DFT (r2SCAN) run on rhombohedral Na2Hg2CaBi2 (R-3m, no. 166), (0001) plane strained biaxially by +2%, remaining dimensions unchanged finished: density of states N(E) averaged over approximately EF ± 0.2 eV = 0.322 states/eV per atom, energy relative to the unstrained structure = 5.564 meV atom⁻¹, average in-plane normal stress (+ tensile, − compressive) = 1.460 GPa
mTASK run on orthorhombic MnFe3 (Pmmn, no. 59) finished: density of states N(E) averaged over approximately EF ± 0.2 eV = 0.764 states/eV per atom, near-EF spin polarization = -68.13 %, largest local magnetic moment (spin contribution) = 3.379 Bohr magnetons
GFN1-xTB (tight binding) run on rhombohedral Ge3SnC6 (R3m, no. 160) finished: density of states N(E) averaged over approximately EF ± 0.2 eV = 0.130 states/eV per atom
DFT-PBEsol run on rhombohedral NbMo (R-3m, no. 166) finished: density of states N(E) averaged over approximately EF ± 0.2 eV = 0.853 states/eV per atom, mean Fermi speed = 6.049 10⁵ m/s, ΔE relative to Imm2 = 371.0 meV atom⁻¹
DFT (LDA) run on Zr2HgAl (P4/mmm) finished: density of states N(E) averaged over approximately EF ± 0.2 eV = 0.688 states/eV per atom, mean Fermi speed = 4.106 10⁵ m/s, Hill shear modulus = 57.22 GPa, Hill-averaged Young's modulus = 149.5 GPa, stiffness matrix element C11 = 168.1 GPa, stiffness matrix element C12 = 105.3 GPa
SCAN run on tetragonal WRh2Al (P4/mmm, no. 123), +2% (100) biaxial strain finished: density of states N(E) averaged over approximately EF ± 0.2 eV = 0.274 states/eV per atom, mean Fermi speed = 6.741 10⁵ m/s, average in-plane normal stress (+ tensile, − compressive) = 10.52 GPa
DFT-PBEsol run on tetragonal InGa2 (I4/mmm, no. 139), +1% (001) biaxial strain finished: density of states N(E) averaged over approximately EF ± 0.2 eV = 0.414 states/eV per atom, mean Fermi speed = 13.47 10⁵ m/s
vdW-DF-C09 run on orthorhombic Mn2STe (Pmc21, no. 26) finished: density of states N(E) averaged over approximately EF ± 0.2 eV = 0.536 states/eV per atom, near-EF spin polarization = -56.34 %, largest local magnetic moment (spin contribution) = 4.511 Bohr magnetons
DFT (r2SCAN) run on rhombohedral Y4Ag2InGa (R-3m, no. 166) finished: density of states N(E) averaged over approximately EF ± 0.2 eV = 0.629 states/eV per atom
DFT (r2SCAN) run on Ta2PtAl3 (R-3m) finished: density of states N(E) averaged over approximately EF ± 0.2 eV = 0.380 states/eV per atom
optB88-vdW run on hexagonal germanium selenide (P63/mmc, no. 194), +2.4% (10-10) biaxial strain finished: density of states N(E) averaged over approximately EF ± 0.2 eV = 0.187 states/eV per atom, mean Fermi speed = 4.328 10⁵ m/s
rMS-RPBEl run on tetragonal Zr2Si3C5 (I-4m2, no. 119) finished: density of states N(E) averaged over approximately EF ± 0.2 eV = 0.092 states/eV per atom